DFT results

formula, system, functional, remark, initial-state oxygen 1s core-electron binding energy minus its mean value in the film without defects [eV], initial-state O 1s core-level binding energy shift relative to the same atom in the defect-free structure [eV]
low-density amorphous InGaZnO₄ (5.24 g/cm³), "O atom (bonded to 2 In and 1 Zn; 3.71 Å from the defect) at an O vacancy (charge 0; the missing O was bonded to 1 Ga and 2 Zn; nearest metals Ga at 1.4 Å, Zn at 1.6 Å, Zn at 2.4 Å, Zn at 3.2 Å and In at 3.5 Å)", DFT-r2SCAN, not checked against measurements; a learned potential made the glass; with the core hole its sign may differ, -0.46, 0.01